First-principles data

formula & symmetry & theory & volume [Å³ per atom] \\
\hline
Y$_2$Ag$_2$TeS$_3$ & Cm & rSCAN & 23.6 \\